With BEEF-vdW, we obtain for Ta5CoNb2 (#44) a density of states within about 0.2 eV of the Fermi level of 0.998 states/eV per atom.